Computed values

| compound | space group | system | functional | change in cell volume induced by one extra boron atom [Å^3] | ΔM_tot of the cell on adding one B atom [Bohr magnetons] |
|---|---|---|---|---|---|
| Sr2RhO3 | Immm | interstitial B | DFT (r2SCAN) | 14.2 | 9 |
| In4As3P | P-43m, no. 215 | B_i defect | r2SCAN+rVV10 | 28.9 | 0.00 |
| Ca-Pd-Cu compound Ca4Pd3Cu | Pmm2, no. 25 | B_i defect | DFT (r2SCAN) | 17.1 | 0.00 |
| beta-Si3N4 | P63/m | interstitial B | DFT (r2SCAN) | 10.8 | 1 |